Task: estimate the r2SCAN result for ReIr in P-6m2 (face: (0 0 1), rich: Ir).
Answer: γ_(001) (most stable termination, Ir-rich limit) 2.05 J m-2 and work function Φ of the lowest-energy (001) surface termination at the Ir-rich limit 5.04 eV

Task: estimate the HSE06 result for lanthanum oxyselenide in P-3m1.
Answer: calculated smallest valence-to-conduction band separation at the same k-point 3.65 eV and calculated band gap including spin-orbit coupling 3.26 eV

Task: estimate the G0W0@r²SCAN result for ScAsO3 in P21/m.
Answer: calculated difference between the direct and fundamental G0W0 band gaps without excitonic effects 0.33 eV

Q: What does r2SCAN give for the (11-26) calcite lutetium borate surface?
A: The specific surface energy is 1.10 J m-2.